Calculated properties

ordered GeSe0.25S0.75 (P-1), platinum interstitial (Pt_i), alloy with an ordered atomic arrangement
functional: DD-RSH-CAM
nearest-neighbour Pt–Ge distance, charge state +2: 2.33 Å
nearest-neighbour Pt–S distance, charge state 0: 2.28 Å